formula	symmetry	theory	remark	heat of formation [eV atom⁻¹]
titanium nickel silicide (TiNiSi4)	Amm2, No. 38	r2SCAN	doubtful: it includes the strain energy of another functional's geometry	-0.13